Computed values

- otherwise adsorbate-free GaN(101̄0) surface, reaction H2(g) + C2H5* → H* + C2H6(g) (exchange with a surface group; the molecule's H atom bonds to the surface group's C atom, and the rest of the molecule stays on the surface) at a surface Ga atom, H on an adjacent N, 1.32 nm² surface cell: ωB97M-V//r2SCAN+rVV10 (remark: not checked against measurements) activation barrier relative to the adsorbed state 1.44 eV, saddle-point energy relative to the separated reactants 1.26 eV, reverse reaction barrier relative to the adsorbed product state 1.27 eV, Ea,overall incl. desorption (largest energy increase from any state to a later one) 1.44 eV
- B-doped rutile TiO₂ (3 B on Ti sites and 1 on interstitial sites per 16 f.u.), minimum-energy configuration among those tried, relaxed to σ = 0, SG P1, ideal rutile axes a ≤ b, one domain, 0 K, constant strain: DFT-PBEsol (remark: the same calculation in r2SCAN+rVV10 missed its lab check; the rutile cell can't hold a distortion that may lower it; the cell is polar, so this may be a frozen ferroelectric's response; undoped rutile TiO2 comes out much too soft) relative permittivity εr in the b direction from the D–E chord between ±1 MV/cm 73.4, field-induced polarization at 1 MV/cm along the b axis, for the stiffer field polarity 6.39 μC/cm², energy-storage density W at E = 1 MV/cm (E ∥ b, stiffer polarity) 2.91 J/cm³, induced polarisation along the b axis at 1 MV/cm (softer polarity) 6.43 μC/cm², stored energy density at 1 MV/cm along the b axis for the softer field polarity 3.01 J/cm³
- monoclinic HfO₂, In_Hf–Cuᵢ center, in the q = +2 charge state: DFT-r2SCAN (remark: such values missed their lab check) O 1s core-electron binding energy shift ΔCEBE referenced to defect-free bulk (initial-state model, mean of 2 atoms at a distance of 1.6 Å from the defect centre) 1.65 eV, initial-state O 1s core-level binding energy shift relative to the pristine crystal for an atom 2.1 Å from the defect center 0.34 eV, initial-state O 1s core-level binding energy shift relative to the pristine crystal for an atom 2.4 Å from the defect center 0.22 eV, oxygen 1s initial-state core-level shift (CLS) in binding energy with respect to the pristine crystal, for the one atom with the lower value among 2 inequivalent types 2.7 Å from the center of the defect 0.28 eV, O 1s BE(defective) − BE(pristine), initial state only, single atom, higher-valued of 2 kinds of site at 2.7 Å from the defect centre 1.82 eV, initial-state O 1s core-level binding energy shift relative to the pristine crystal for an atom 2.8 Å from the defect center 1.78 eV
- tetragonal MgZnSe₂ [P4̄m2, No. 115], Cr_Zn, chemically ordered alloy: r2SCAN+rVV10 unpaired-spin count for q = +2 2, unpaired-spin count for q = +1 3, unpaired-spin count for q = 0 4, unpaired-spin count for q = -1 5, local magnetic moment on the Cr atom in charge state +2, within its PAW sphere 2.29 μ_B, local magnetic moment on the Cr atom in charge state +1, within its PAW sphere 2.84 μ_B
- isolated W adatom on Ta(110) whose top layer contains Pt at a fraction of 1/4: r2SCAN+rVV10 (remark: the added element's arrangement is assumed) shortest adatom–Ta bond length at the saddle point of the hop with the lowest activation energy 2.39 angstrom, Δz from the clean surface's topmost atom, at the saddle point of the hop with the lowest activation energy 1.84 angstrom, Bader charge at the saddle point of the lowest-barrier hop -0.44 e, magnitude of the Hirshfeld atomic spin population N↑ − N↓ of the adatom at the easiest hop's saddle point 0.68 μ_B
- amorphous ternary oxide containing indium and zinc in a mole ratio of 2 to 1, O atom (neighbours Zn at 1.90 Å (which has 4 O), In at 2.07 Å (4 O), In at 2.10 Å (6 O); 3.11 Å from the defect) at an O vacancy holding two H (charge 0; as two H on metals; the missing O was bonded to 3 In and 1 Zn; nearest metals In at 2.0 Å, In at 2.1 Å, In at 2.4 Å, Zn at 2.7 Å and In at 3.3 Å): r2SCAN ΔSCF (remark: not checked against measurements; a learned potential made the glass) O 1s core-level binding energy shift relative to the O average in the defect-free film -0.30 eV
- amorphous ternary oxide containing indium and gallium in a mole ratio of 3 to 1, O atom (bonded to 2 In and 2 Ga; 3.59 Å from the defect) at an O vacancy holding two H (charge +2; as one H on metal and a hydroxyl; the missing O was bonded to 2 In and 2 Ga; nearest metals Ga at 1.8 Å, In at 2.4 Å, Ga at 2.4 Å, In at 2.4 Å and Ga at 3.4 Å): DFT-r2SCAN (remark: such values missed their lab check; a learned potential made the glass) ¹⁷O quadrupole coupling C_Q (eQV_zz/h) -1.98 MHz, quadrupole asymmetry parameter η 0.86
- tetragonal MoSi₂ [I4/mmm, No. 139], Bᵢ, most favorable position, B surrounded by 4 Si and 4 Mo atoms, supplied by B₂H₆ decomposition with H₂ evolution: r2SCAN+rVV10 on rescaled r2SCAN geometries (remark: not checked against measurements) heat of solution without zero-point correction 2.11 eV, zero-point-corrected dissolution energy (zero-point term from r²SCAN) 1.79 eV
- aqueous reaction of the OH⁻ ion with SnF₃-NHSn(OH)₃ (a model cluster for the oxidised surface of tin nitride) that breaks the Sn–N bond, with 3 extra water molecules treated explicitly, 1 mol L⁻¹ etchant, via hydrolysis: LC-ωPBE-D3(BJ)/SMD//B3LYP-D4 (remark: this method missed its lab check; includes the metal's uptake of water; the metal may hold too few waters; forms with a further bridge, which can be much lower, were left out) Gibbs free energy of the reactant complex relative to the separated reactants at 25 °C -244.8 kJ/mol, free energy of the product complex with respect to the isolated reactants at 25 °C -237.2 kJ/mol
- ScAl [Pm-3m], free-standing 0.45 nm diameter [110] nanowire, 4 atoms per repeat, as Al2Sc2: PBEsol on rescaled r2SCAN geometries (remark: functionals differ widely on its moments) maximum atomic magnetic moment 0.00 μ_B
- α-quartz SiO₂ [P3₂21, No. 154], C_O–N_O center, charge-state-specific ground-state geometry: DFT-HSE06 (remark: not checked against measurements) (+1/0) thermodynamic transition level above the valence band edge 3.42 eV
- the reaction Ir(MeCp)(chd)* → Ir(MeCp)* + chd* on Ir(211) precovered with 1.6 (MeCp) per nm², 1.82 nm² cell, chd: 1,3-cyclohexadiene: harmonic transition-state theory on RPBE//rev-vdW-DF2 (remark: an adsorbate's ring lies on the surface, and has nearly left its metal; may be too fast, as any rise to the separated fragments isn't counted; the reactant is unbound in this method, so this means little) lg(k_fwd/s⁻¹) at 200 °C 3.3, lg(k_fwd/s⁻¹) at 300 °C 5.1, lg(k_fwd/s⁻¹) at 400 °C 6.4